Calculated properties

Within HISS, orthorhombic Al5Ni3Ru2 (100) in No. 65 (6.1 Å thin film) is found to have a work function Φ of 4.73 eV.

Within SG4, the In_Al defect (site 2 of 4) in monoclinic Al8BaCa3 in No. 8 (substitution level 1/24) is found to have an electronic density of states near the Fermi level (within about 0.4 eV) of 0.517 states/eV per atom.

Within r²SCAN+D3(BJ), the V_Bi^0 defect (6-fold site) in ikunolite (Bi4S3) (28-atom cell, Bi-rich growth conditions) is found to have a formation enthalpy of 1.14 eV.

Cu2I4BrCl in Pm was studied in DFT-LDA, where its me* equals 1.99 m₀.